Relaxed structures from a DFT study of Hf(NMe2)4 adsorbed on GaN(10-10), with one NH2 on each top Ga and one H on each top N

They can include metastable forms and reference structures, such as a clean host or a free molecule. Learned potentials proposed many of the starting structures, and made any amorphous part.

A slab (C8Ga48H60HfN64), relaxed in r2SCAN+rVV10 with the first 72 atoms held:
181
Lattice="10.8451 0 0 -4.9375 9.0948 0 0 0 38" pbc="T T F"
H 2.153 0.94 5
H 4.947 2.454 5.001
H 7.739 3.969 5
H -0.313 5.485 5.001
H 2.476 7.003 5
H 5.271 8.517 5.001
H 4.32 0.944 5.148
H 7.113 2.458 5.148
H -0.94 3.975 5.149
H 1.854 5.49 5.149
H 4.644 7.007 5.148
H -3.407 8.523 5.148
N 1.445 0.383 5.471
N 4.237 1.899 5.471
N 7.03 3.414 5.471
N -1.023 4.93 5.472
N 1.769 6.446 5.472
N 4.561 7.962 5.471
H 8.385 1.216 6.479
H 0.332 2.733 6.479
H 3.125 4.248 6.479
H 5.918 5.764 6.479
H -2.135 7.279 6.479
H 0.656 8.796 6.479
Ga 1.394 0.711 7.309
Ga 4.186 2.227 7.309
Ga 6.979 3.743 7.309
Ga -1.074 5.258 7.309
Ga 1.718 6.775 7.31
Ga 4.51 8.29 7.309
N 8.537 0.934 7.448
N 0.484 2.45 7.448
N 3.276 3.966 7.448
N 6.068 5.481 7.448
N -1.985 6.997 7.448
N 0.807 8.513 7.448
Ga 6.809 0.778 8.312
N 3.084 0.95 8.274
Ga -1.244 2.294 8.312
N 5.876 2.466 8.274
Ga 1.548 3.81 8.312
N 8.668 3.982 8.274
Ga 4.341 5.326 8.312
N 0.615 5.498 8.275
Ga -3.712 6.841 8.312
N 3.407 7.013 8.274
Ga -0.92 8.357 8.312
N 6.199 8.529 8.274
N 7.122 0.198 10.128
Ga 2.789 1.514 10.105
N -0.93 1.714 10.127
Ga 5.582 3.03 10.106
N 1.862 3.23 10.127
Ga 8.374 4.546 10.106
N 4.654 4.745 10.127
Ga 0.321 6.062 10.106
N -3.399 6.261 10.127
Ga 3.113 7.577 10.106
N -0.607 7.777 10.128
Ga 5.905 9.093 10.105
Ga 5.421 0.001 11.048
N 1.697 0.198 11.031
Ga 8.213 1.517 11.047
N 4.489 1.714 11.031
Ga 0.16 3.033 11.048
N 7.282 3.229 11.032
Ga 2.952 4.549 11.048
N -0.771 4.745 11.031
Ga 5.745 6.064 11.048
N 2.021 6.261 11.031
Ga -2.309 7.58 11.048
N 4.813 7.777 11.031
Ga 1.394 0.759 12.863
N 8.515 0.955 12.877
Ga 4.187 2.275 12.862
N 0.463 2.471 12.879
Ga 6.979 3.788 12.864
N 3.257 3.987 12.875
Ga -1.074 5.307 12.862
N 6.051 5.502 12.877
Ga 1.718 6.822 12.865
N -2.004 7.019 12.877
Ga 4.508 8.338 12.862
N 0.787 8.533 12.88
Ga 6.817 0.754 13.805
N 3.097 0.954 13.782
Ga 9.607 2.271 13.801
N 5.887 2.468 13.784
Ga 1.557 3.79 13.798
N -2.163 3.988 13.784
Ga 4.349 5.304 13.798
N 0.624 5.504 13.787
Ga 7.141 6.821 13.798
N 3.421 7.019 13.787
Ga -0.913 8.335 13.802
N 6.209 8.532 13.781
Ga 10.834 0.015 15.597
N 7.122 0.192 15.638
Ga 2.788 1.533 15.599
N 9.902 1.702 15.629
Ga 5.572 3.047 15.602
N 1.865 3.227 15.621
Ga -2.479 4.567 15.6
N 4.646 4.742 15.622
Ga 0.315 6.084 15.606
N -3.398 6.269 15.629
Ga 3.105 7.59 15.607
N -0.62 7.778 15.638
N 1.707 0.183 16.473
N 4.509 1.681 16.483
N 7.297 3.209 16.468
N -0.746 4.705 16.473
N 2.038 6.234 16.479
N 4.838 7.74 16.482
Ga 8.213 1.499 16.592
Ga 0.188 2.976 16.583
Ga 2.96 4.518 16.587
Ga 5.768 6.003 16.594
Ga -2.312 7.575 16.584
Ga 0.502 9.052 16.607
H 1.504 0.586 17.398
H 4.344 2.042 17.427
H 7.108 3.609 17.399
H -0.912 4.99 17.438
H 1.807 6.61 17.41
H 4.699 8.039 17.447
N 0.514 2.287 18.3
N 3.317 3.931 18.339
N 6.145 5.296 18.29
N 0.861 8.337 18.31
N 8.507 1.185 18.423
N -2.058 7.032 18.411
H -2.519 6.122 18.475
H -1.061 6.831 18.502
H -0.368 1.889 18.636
H 2.7 3.18 18.628
H 5.388 4.684 18.591
H 1.673 8.81 18.697
H 8.613 0.247 18.786
H 7.875 1.679 19.043
H 0.779 2.985 18.987
H 3.235 4.653 19.048
H 0.13 8.451 19.017
H 6.335 5.946 19.056
H 2.719 0.803 19.288
H -4.349 8.744 19.25
H 4.332 1.512 19.517
H 5.016 7.779 19.466
H -1.567 3.738 19.569
H 0.684 5.027 19.735
C 3.48 1.044 20.037
C 5.874 8.24 19.996
C -1.797 4.191 20.549
H 7.959 4.306 20.603
H 5.447 9.022 20.647
H 3.056 1.826 20.692
C 0.297 5.36 20.717
N -1.14 5.463 20.735
N 6.616 7.246 20.727
N -1.051 8.967 20.774
H 0.76 6.331 20.92
Hf -2.156 7.226 20.943
H 4.967 5.973 21.102
H 5.862 0.523 21.163
H -1.499 3.455 21.314
H 0.671 4.645 21.469
C 5.747 6.536 21.645
C 4.953 0.199 21.699
H 6.315 5.827 22.249
H 5.227 7.221 22.333
H 0.275 8.431 22.315
H 4.672 1.019 22.377
N -2.142 7.127 22.988
H -3.144 8.979 23.003
H -1.175 5.313 23.352
C -2.753 8.23 23.701
C -1.63 6.136 23.903
H -3.593 7.897 24.331
H -2.035 8.74 24.363
H -2.425 5.721 24.545
H -0.87 6.558 24.581

A slab (C8Ga48H60HfN64), relaxed in r2SCAN+rVV10 with the first 72 atoms held:
181
Lattice="10.8451 0 0 -4.9375 9.0948 0 0 0 38" pbc="T T F"
H 2.153 0.94 5
H 4.947 2.454 5.001
H 7.739 3.969 5
H -0.313 5.485 5.001
H 2.476 7.003 5
H 5.271 8.517 5.001
H 4.32 0.944 5.148
H 7.113 2.458 5.148
H -0.94 3.975 5.149
H 1.854 5.49 5.149
H 4.644 7.007 5.148
H -3.407 8.523 5.148
N 1.445 0.383 5.471
N 4.237 1.899 5.471
N 7.03 3.414 5.471
N -1.023 4.93 5.472
N 1.769 6.446 5.472
N 4.561 7.962 5.471
H 8.385 1.216 6.479
H 0.332 2.733 6.479
H 3.125 4.248 6.479
H 5.918 5.764 6.479
H -2.135 7.279 6.479
H 0.656 8.796 6.479
Ga 1.394 0.711 7.309
Ga 4.186 2.227 7.309
Ga 6.979 3.743 7.309
Ga -1.074 5.258 7.309
Ga 1.718 6.775 7.31
Ga 4.51 8.29 7.309
N 8.537 0.934 7.448
N 0.484 2.45 7.448
N 3.276 3.966 7.448
N 6.068 5.481 7.448
N -1.985 6.997 7.448
N 0.807 8.513 7.448
Ga 6.809 0.778 8.312
N 3.084 0.95 8.274
Ga -1.244 2.294 8.312
N 5.876 2.466 8.274
Ga 1.548 3.81 8.312
N 8.668 3.982 8.274
Ga 4.341 5.326 8.312
N 0.615 5.498 8.275
Ga -3.712 6.841 8.312
N 3.407 7.013 8.274
Ga -0.92 8.357 8.312
N 6.199 8.529 8.274
N 7.122 0.198 10.128
Ga 2.789 1.514 10.105
N -0.93 1.714 10.127
Ga 5.582 3.03 10.106
N 1.862 3.23 10.127
Ga 8.374 4.546 10.106
N 4.654 4.745 10.127
Ga 0.321 6.062 10.106
N -3.399 6.261 10.127
Ga 3.113 7.577 10.106
N -0.607 7.777 10.128
Ga 5.905 9.093 10.105
Ga 5.421 0.001 11.048
N 1.697 0.198 11.031
Ga 8.213 1.517 11.047
N 4.489 1.714 11.031
Ga 0.16 3.033 11.048
N 7.282 3.229 11.032
Ga 2.952 4.549 11.048
N -0.771 4.745 11.031
Ga 5.745 6.064 11.048
N 2.021 6.261 11.031
Ga -2.309 7.58 11.048
N 4.813 7.777 11.031
Ga 1.394 0.759 12.864
N 8.515 0.955 12.879
Ga 4.187 2.276 12.861
N 0.462 2.471 12.879
Ga 6.978 3.788 12.866
N 3.258 3.989 12.875
Ga -1.075 5.307 12.861
N 6.051 5.502 12.878
Ga 1.719 6.822 12.864
N -2.006 7.019 12.876
Ga 4.508 8.339 12.862
N 0.788 8.533 12.879
Ga 6.816 0.754 13.807
N 3.098 0.955 13.78
Ga 9.607 2.272 13.802
N 5.886 2.468 13.785
Ga 1.558 3.791 13.795
N -2.162 3.989 13.784
Ga 4.351 5.305 13.802
N 0.624 5.503 13.783
Ga 7.14 6.821 13.8
N 3.421 7.02 13.786
Ga -0.913 8.336 13.799
N 6.209 8.534 13.785
Ga 10.829 0.006 15.603
N 7.122 0.193 15.641
Ga 2.794 1.534 15.597
N 9.906 1.701 15.633
Ga 5.569 3.047 15.604
N 1.866 3.225 15.617
Ga -2.483 4.573 15.599
N 4.649 4.745 15.627
Ga 0.315 6.085 15.6
N -3.402 6.273 15.634
Ga 3.113 7.592 15.608
N -0.618 7.779 15.63
N 1.711 0.183 16.468
N 4.512 1.674 16.493
N 7.295 3.215 16.454
N -0.742 4.704 16.475
N 2.04 6.229 16.466
N 4.834 7.744 16.497
Ga 8.216 1.501 16.587
Ga 0.187 2.977 16.573
Ga 2.964 4.514 16.585
Ga 5.761 6.014 16.613
Ga -2.307 7.573 16.578
Ga 0.508 9.048 16.611
H 1.556 0.564 17.406
H 4.332 2.053 17.429
H 7.115 3.595 17.394
H -0.91 5.004 17.436
H 1.796 6.572 17.402
H 4.635 8.105 17.436
N 0.574 2.32 18.298
N 3.301 3.903 18.331
N 6.157 5.296 18.299
N 0.821 8.268 18.295
N 8.445 0.972 18.385
N -2.043 7.047 18.408
H -2.482 6.126 18.474
H -1.035 6.888 18.479
H -0.041 1.566 18.587
H 2.6 3.224 18.619
H 5.421 4.659 18.6
H 1.769 8.384 18.637
H 7.539 0.936 18.847
H 8.961 1.67 18.911
H 0.545 3.002 19.047
H 3.309 4.629 19.04
H 6.335 5.939 19.072
H 0.198 8.501 19.072
H -4.251 8.611 19.167
H 2.743 0.768 19.31
H -1.737 3.868 19.315
H 0.59 5.127 19.423
H 4.337 1.515 19.533
H 5.056 7.806 19.529
C 5.966 8.234 19.98
C 3.503 1.018 20.056
C -1.819 4.17 20.378
C 0.298 5.298 20.479
H 10.565 0.005 20.576
H 7.957 4.262 20.591
H 3.066 1.782 20.723
N -1.127 5.401 20.658
H 0.798 6.222 20.787
N 6.684 7.26 20.768
N -0.993 8.941 20.776
Hf -2.094 7.193 20.943
H -1.428 3.328 20.976
H 5.911 0.539 21.146
H 0.733 4.473 21.07
H 4.991 6.074 21.217
C 5.018 0.185 21.689
C 5.795 6.633 21.727
H 0.368 8.414 22.289
H 4.727 0.989 22.383
H 6.341 5.935 22.364
H 5.305 7.372 22.38
N -2.016 7.048 22.983
H -2.964 8.927 23.061
H -1.09 5.204 23.287
C -2.581 8.152 23.734
C -1.51 6.026 23.867
H -3.416 7.829 24.374
H -1.834 8.626 24.39
H -2.301 5.62 24.519
H -0.724 6.415 24.534

A slab (C8Ga48H60HfN64), relaxed in r2SCAN+rVV10 with the first 72 atoms held:
181
Lattice="10.8451 0 0 -4.9375 9.0948 0 0 0 38" pbc="T T F"
H 2.153 0.94 5
H 4.947 2.454 5.001
H 7.739 3.969 5
H -0.313 5.485 5.001
H 2.476 7.003 5
H 5.271 8.517 5.001
H 4.32 0.944 5.148
H 7.113 2.458 5.148
H -0.94 3.975 5.149
H 1.854 5.49 5.149
H 4.644 7.007 5.148
H -3.407 8.523 5.148
N 1.445 0.383 5.471
N 4.237 1.899 5.471
N 7.03 3.414 5.471
N -1.023 4.93 5.472
N 1.769 6.446 5.472
N 4.561 7.962 5.471
H 8.385 1.216 6.479
H 0.332 2.733 6.479
H 3.125 4.248 6.479
H 5.918 5.764 6.479
H -2.135 7.279 6.479
H 0.656 8.796 6.479
Ga 1.394 0.711 7.309
Ga 4.186 2.227 7.309
Ga 6.979 3.743 7.309
Ga -1.074 5.258 7.309
Ga 1.718 6.775 7.31
Ga 4.51 8.29 7.309
N 8.537 0.934 7.448
N 0.484 2.45 7.448
N 3.276 3.966 7.448
N 6.068 5.481 7.448
N -1.985 6.997 7.448
N 0.807 8.513 7.448
Ga 6.809 0.778 8.312
N 3.084 0.95 8.274
Ga -1.244 2.294 8.312
N 5.876 2.466 8.274
Ga 1.548 3.81 8.312
N 8.668 3.982 8.274
Ga 4.341 5.326 8.312
N 0.615 5.498 8.275
Ga -3.712 6.841 8.312
N 3.407 7.013 8.274
Ga -0.92 8.357 8.312
N 6.199 8.529 8.274
N 7.122 0.198 10.128
Ga 2.789 1.514 10.105
N -0.93 1.714 10.127
Ga 5.582 3.03 10.106
N 1.862 3.23 10.127
Ga 8.374 4.546 10.106
N 4.654 4.745 10.127
Ga 0.321 6.062 10.106
N -3.399 6.261 10.127
Ga 3.113 7.577 10.106
N -0.607 7.777 10.128
Ga 5.905 9.093 10.105
Ga 5.421 0.001 11.048
N 1.697 0.198 11.031
Ga 8.213 1.517 11.047
N 4.489 1.714 11.031
Ga 0.16 3.033 11.048
N 7.282 3.229 11.032
Ga 2.952 4.549 11.048
N -0.771 4.745 11.031
Ga 5.745 6.064 11.048
N 2.021 6.261 11.031
Ga -2.309 7.58 11.048
N 4.813 7.777 11.031
Ga 1.395 0.759 12.863
N 8.516 0.955 12.875
Ga 4.187 2.276 12.863
N 0.464 2.47 12.877
Ga 6.979 3.791 12.864
N 3.256 3.987 12.877
Ga -1.074 5.306 12.863
N 6.049 5.502 12.877
Ga 1.718 6.822 12.863
N -2.005 7.018 12.877
Ga 4.51 8.339 12.862
N 0.786 8.533 12.877
Ga 6.815 0.757 13.798
N 3.097 0.955 13.785
Ga 9.607 2.272 13.797
N 5.888 2.472 13.787
Ga 1.556 3.788 13.798
N -2.164 3.988 13.787
Ga 4.349 5.305 13.799
N 0.627 5.503 13.786
Ga 7.141 6.818 13.801
N 3.42 7.019 13.783
Ga -0.913 8.335 13.799
N -4.632 8.534 13.784
Ga 10.833 0.015 15.601
N 7.111 0.197 15.625
Ga 2.788 1.533 15.603
N 9.902 1.707 15.623
Ga 5.575 3.051 15.606
N 1.858 3.225 15.626
Ga -2.474 4.565 15.607
N 4.645 4.744 15.626
Ga 0.312 6.08 15.605
N 7.439 6.258 15.63
Ga 3.107 7.6 15.6
N -0.619 7.774 15.628
N 1.715 0.176 16.481
N 4.511 1.689 16.488
N 7.301 3.209 16.483
N -0.745 4.711 16.487
N 2.038 6.244 16.475
N 4.833 7.749 16.481
Ga 8.214 1.482 16.587
Ga 0.176 2.982 16.582
Ga 2.956 4.519 16.584
Ga 5.752 6.024 16.594
Ga -2.303 7.543 16.59
Ga 0.491 9.055 16.591
H 1.535 0.543 17.421
H 4.326 2.058 17.427
H 7.124 3.576 17.425
H -0.929 5.088 17.424
H 1.865 6.607 17.418
H 4.645 8.13 17.415
N 8.507 0.802 18.315
N 0.456 2.321 18.341
N 3.267 3.919 18.338
N 6.07 5.357 18.332
N -1.99 6.876 18.325
N 0.809 8.389 18.329
H -0.264 1.618 18.519
H 7.779 0.138 18.573
H 5.355 4.673 18.576
H -2.721 6.22 18.595
H 0.101 7.699 18.577
H 2.547 3.27 18.65
H 0.256 3.066 19.013
H 3.281 4.664 19.028
H 5.718 -0.001 19.058
H 8.575 1.478 19.069
H 6.043 6.063 19.061
H -1.939 7.571 19.062
H 2.841 0.844 19.506
H 0.414 5.453 19.482
H -1.837 4.16 19.591
H 5.243 8.242 19.591
H 4.295 1.82 19.696
H -3.932 8.81 19.667
C 3.519 1.272 20.252
C 6.055 8.522 20.281
C 0.501 5.202 20.553
C -1.582 4.008 20.654
H 4.013 0.442 20.786
H 1.566 5.157 20.8
N -0.152 3.953 20.88
H 6.341 7.622 20.852
H 8.783 3.078 20.979
N -0.261 0.507 21.15
H 0.061 6.046 21.106
N 2.812 2.157 21.151
H -2.051 4.834 21.21
H 3.607 9.044 21.246
H 4.395 3.544 21.355
Hf 0.791 2.234 21.48
C 9.403 0.145 21.908
C 3.745 2.904 21.973
H 4.627 8.328 22.504
H 9.126 0.945 22.599
H 4.402 2.239 22.555
H 3.212 3.543 22.681
N 0.645 2.488 23.485
H -0.318 4.335 23.631
H 1.615 0.63 23.688
C 1.197 1.43 24.309
C 0.088 3.556 24.279
H -0.722 3.197 24.933
H 0.845 4.015 24.934
H 0.432 0.976 24.958
H 2.005 1.797 24.959
